Calculated properties

Crystal; Space group; Functional; Stiffness matrix element C44 [GPa]; Stiffness matrix element C55 [GPa]; Stiffness matrix element C66 [GPa]
V₂O₂(AsO₄); P2₁2₁2₁, no. 19; r2SCAN+U; 75.3; 75.0; 89.0